Calculated properties

InGaZnO4 (amorphous), In atom (with a share of the trapped electrons; neighbours O at 2.15, 2.20 and 2.22 Å; nearest metal In at 2.85 Å; 2.95 Å from the defect) at interstitial H (charge -1; as a hydroxyl; nearest metals Ga at 2.7 Å, In at 2.8 Å, In at 2.8 Å, Zn at 2.9 Å and In at 2.9 Å)
functional: HSE06 on r2SCAN geometries
remark: such values missed their lab check, which had only other elements; a learned potential made the glass; it may ionize in a larger cell; metals trap two of the electrons, and in HSE06 such forms are almost never as stable as charge +1
quadrupole coupling C_Q of ¹¹⁵In: -305 MHz
field-gradient asymmetry η: 0.59